DFT results

[PBEsol on r²SCAN+rVV10 geometries] a free-standing (011) film of 8 cation layers cut from polar orthorhombic (Pca21) Hf0.5Zr0.5O2, polar axis c, Hf and Zr in alternate planes, bare, faces named by its polarization as cut (remark: not checked against measurements): total energy of the corresponding bulk phase relative to the bulk m-phase (P21/c) = 55.2 meV per cation
[PBEsol on rescaled r²SCAN geometries] Ni3Al in Pm-3m, C trapped at a vacancy of Ni, C next to 5 Ni, including the vacancy's formation, C taken from diamond, removed Ni referred to the pure element (remark: not checked against measurements; run without spin, though r2SCAN would give the crystal moments): solution energy E_sol excluding zero-point energy = 1.07 eV
[CCSD(T)//ωB97X-D3(BJ)] fragmentation of gaseous Zr(NH2) into Zr⁻ and NH2 upon electron attachment (remark: not checked against measurements; a ground state's spin is unsure; an atom's spin-orbit lowering may be too small): thermodynamic threshold energy at 0 K = 3.72 eV
[DFT-r2SCAN] non-crystalline Ga-Zn oxide of metal composition Ga:Zn = 5:1, Ga atom (bonded to 4 O; 3.32 Å from the defect) at an O vacancy holding one H (charge -1; as H on metal; the missing O was bonded to 3 Ga; nearest metals Ga at 1.5 Å, Ga at 1.7 Å, Ga at 1.9 Å, Ga at 3.3 Å and Ga at 3.5 Å) (remark: not checked against measurements; a learned potential made the glass; metals trap two of the electrons, and in HSE06 such forms are almost never as stable as charge +1; without the cell's charged background, about 0.2 eV higher per unit of positive charge; with the core hole its sign may differ): initial-state ΔBE(Ga 1s) vs. the Ga mean in the defect-free film = -0.14 eV, change in the atom's initial-state Ga 1s binding energy on introducing the defect = -0.29 eV